Simulation summary

transition-state theory on PBEsol run on Ru monomer at an A step (square microfacet) on Ru(0001), with Si at every third edge site (remark: the same calculation in r2SCAN+rVV10 missed its lab check on barriers; functionals disagree on its spin; the added element's arrangement is assumed) finished: k_edge per path for hopping along the step foot (T = 25 °C) = 9.7e-10 s⁻¹, k_edge per path for hopping along the step foot (T = 100 °C) = 2.4e-05 s⁻¹, k_edge per path for hopping along the step foot (T = 250 °C) = 2.4 s⁻¹, k_edge per path for hopping along the step foot (T = 400 °C) = 1400 s⁻¹
transition-state theory on PBEsol with r2SCAN+rVV10's prefactor run on single niobium adatom at the B-type step edge, with its triangular microfacet, on iridium (111) (remark: the same calculation in r2SCAN+rVV10 missed its lab check on barriers) finished: k_edge per path for hopping along the step foot (T = 25 °C) = 0.64 s⁻¹, k_edge per path for hopping along the step foot (T = 100 °C) = 200 s⁻¹, k_edge per path for hopping along the step foot (T = 250 °C) = 140000 s⁻¹, k_edge per path for hopping along the step foot (T = 400 °C) = 5.5e+06 s⁻¹
transition-state theory on PBEsol with r2SCAN+rVV10's prefactor run on isolated Pd adatom at the A step of stepped Al(111) (square microfacet) (remark: the same calculation in r2SCAN+rVV10 missed its lab check on barriers; the adatom is metastable, as it's lower once it enters or rearranges the surface) finished: k_edge per path for hopping along the step foot (T = 25 °C) = 120 s⁻¹, k_edge per path for hopping along the step foot (T = 100 °C) = 15000 s⁻¹, k_edge per path for hopping along the step foot (T = 250 °C) = 3.8e+06 s⁻¹, k_edge per path for hopping along the step foot (T = 400 °C) = 8.1e+07 s⁻¹
transition-state theory on r2SCAN+rVV10 run on isolated Mn adatom at the A step of stepped Mg(0001) (square microfacet) (remark: this method missed its lab check on barriers; the adatom is metastable, as it's lower once it enters or rearranges the surface) finished: k_edge per path for hopping along the step foot (T = 25 °C) = 3.7e+06 s⁻¹, k_edge per path for hopping along the step foot (T = 100 °C) = 5.8e+07 s⁻¹, k_edge per path for hopping along the step foot (T = 250 °C) = 1.3e+09 s⁻¹, k_edge per path for hopping along the step foot (T = 400 °C) = 7.3e+09 s⁻¹
transition-state theory on r2SCAN+rVV10 with PBEsol's prefactor run on single cobalt adatom at the B-type step edge, with its triangular microfacet, on palladium (111) (remark: this method missed its lab check on barriers; the adatom is metastable, as it's lower once it enters or rearranges the surface; the slab's magnetism may be an artefact) finished: k_edge per path for hopping along the step foot (T = 25 °C) = 1.3e+06 s⁻¹, k_edge per path for hopping along the step foot (T = 100 °C) = 2.2e+07 s⁻¹, k_edge per path for hopping along the step foot (T = 250 °C) = 5.9e+08 s⁻¹, k_edge per path for hopping along the step foot (T = 400 °C) = 3.6e+09 s⁻¹
transition-state theory on r2SCAN+rVV10 run on lone Os adatom at a B-type step edge on the Os(0001) surface (remark: this method missed its lab check on barriers) finished: k_edge per path for hopping along the step foot (T = 25 °C) = 2.2e-05 s⁻¹, k_edge per path for hopping along the step foot (T = 100 °C) = 0.048 s⁻¹, k_edge per path for hopping along the step foot (T = 250 °C) = 310 s⁻¹, k_edge per path for hopping along the step foot (T = 400 °C) = 40000 s⁻¹
transition-state theory on r2SCAN+rVV10 with RPBE's prefactor run on lone Mn adatom at a step of Ni(100) whose edge runs along a close-packed row (remark: this method missed its lab check on barriers) finished: k_edge per path for hopping along the step foot (T = 25 °C) = 2.1e+06 s⁻¹, k_edge per path for hopping along the step foot (T = 100 °C) = 3.7e+07 s⁻¹, k_edge per path for hopping along the step foot (T = 250 °C) = 9.6e+08 s⁻¹, k_edge per path for hopping along the step foot (T = 400 °C) = 5.8e+09 s⁻¹
transition-state theory on RPBE with r2SCAN+rVV10's prefactor run on single platinum adatom at the B-type step edge, with its triangular microfacet, on silver (111) (remark: the same calculation in r2SCAN+rVV10 missed its lab check on barriers; the adatom is metastable, as it's lower once it enters or rearranges the surface) finished: k_edge per path for hopping along the step foot (T = 25 °C) = 49000 s⁻¹, k_edge per path for hopping along the step foot (T = 100 °C) = 1.6e+06 s⁻¹, k_edge per path for hopping along the step foot (T = 250 °C) = 8.6e+07 s⁻¹, k_edge per path for hopping along the step foot (T = 400 °C) = 7.8e+08 s⁻¹
transition-state theory on r2SCAN+rVV10 with PBEsol's prefactor run on a single Ir adatom at a B step (with a triangular microfacet) of Zr(0001) (remark: this method missed its lab check on barriers; the slab's magnetism may be an artefact) finished: k_edge per path for hopping along the step foot (T = 25 °C) = 4.9e+09 s⁻¹, k_edge per path for hopping along the step foot (T = 100 °C) = 1.6e+10 s⁻¹, k_edge per path for hopping along the step foot (T = 250 °C) = 6e+10 s⁻¹
transition-state theory on r2SCAN+rVV10 run on a single Cu adatom at a B step (with a triangular microfacet) of Zn(0001) (remark: this method missed its lab check on barriers) finished: k_edge per path for hopping along the step foot (T = 25 °C) = 3.3e+06 s⁻¹, k_edge per path for hopping along the step foot (T = 100 °C) = 5.2e+07 s⁻¹, k_edge per path for hopping along the step foot (T = 250 °C) = 1.2e+09 s⁻¹, k_edge per path for hopping along the step foot (T = 400 °C) = 6.9e+09 s⁻¹
transition-state theory on PBEsol with r2SCAN+rVV10's prefactor run on lone Bi adatom at a step of W(110) whose edge runs along a close-packed row (remark: the same calculation in r2SCAN+rVV10 missed its lab check on barriers) finished: k_edge per path for hopping along the step foot (T = 25 °C) = 71000 s⁻¹, k_edge per path for hopping along the step foot (T = 100 °C) = 2e+06 s⁻¹, k_edge per path for hopping along the step foot (T = 250 °C) = 9.2e+07 s⁻¹, k_edge per path for hopping along the step foot (T = 400 °C) = 7.7e+08 s⁻¹
transition-state theory on r2SCAN+rVV10 with PBEsol's prefactor run on a single Hf adatom at an A step (with a square microfacet) of Pt(111) (remark: this method missed its lab check on barriers; the adatom is metastable, as it's lower once it enters or rearranges the surface; the slab's magnetism may be an artefact) finished: k_edge per path for hopping along the step foot (T = 25 °C) = 0.24 s⁻¹, k_edge per path for hopping along the step foot (T = 100 °C) = 100 s⁻¹, k_edge per path for hopping along the step foot (T = 250 °C) = 100000 s⁻¹, k_edge per path for hopping along the step foot (T = 400 °C) = 4.8e+06 s⁻¹
transition-state theory on RPBE with r2SCAN+rVV10's prefactor run on a single Bi adatom at a B step (with a triangular microfacet) of Au(111) (remark: the same calculation in r2SCAN+rVV10 missed its lab check on barriers) finished: k_edge per path for hopping along the step foot (T = 25 °C) = 1.2e+06 s⁻¹, k_edge per path for hopping along the step foot (T = 100 °C) = 1.9e+07 s⁻¹, k_edge per path for hopping along the step foot (T = 250 °C) = 4.4e+08 s⁻¹, k_edge per path for hopping along the step foot (T = 400 °C) = 2.5e+09 s⁻¹
transition-state theory on PBEsol run on isolated Hf adatom at the A step of stepped Rh(111) (square microfacet) (remark: the same calculation in r2SCAN+rVV10 missed its lab check on barriers) finished: k_edge per path for hopping along the step foot (T = 25 °C) = 51000 s⁻¹, k_edge per path for hopping along the step foot (T = 100 °C) = 1.7e+06 s⁻¹, k_edge per path for hopping along the step foot (T = 250 °C) = 9.6e+07 s⁻¹, k_edge per path for hopping along the step foot (T = 400 °C) = 9e+08 s⁻¹
transition-state theory on r2SCAN+rVV10 run on a single Ag adatom at a B step (with a triangular microfacet) of Re(0001) (remark: this method missed its lab check on barriers) finished: k_edge per path for hopping along the step foot (T = 25 °C) = 500000 s⁻¹, k_edge per path for hopping along the step foot (T = 100 °C) = 9.7e+06 s⁻¹, k_edge per path for hopping along the step foot (T = 250 °C) = 2.9e+08 s⁻¹, k_edge per path for hopping along the step foot (T = 400 °C) = 1.9e+09 s⁻¹
transition-state theory on PBEsol run on isolated Au adatom at the A step of stepped Ti(0001) (square microfacet) (remark: the same calculation in r2SCAN+rVV10 missed its lab check on barriers) finished: k_edge per path for hopping along the step foot (T = 25 °C) = 2.3e+07 s⁻¹, k_edge per path for hopping along the step foot (T = 100 °C) = 2.2e+08 s⁻¹, k_edge per path for hopping along the step foot (T = 250 °C) = 2.8e+09 s⁻¹, k_edge per path for hopping along the step foot (T = 400 °C) = 1.2e+10 s⁻¹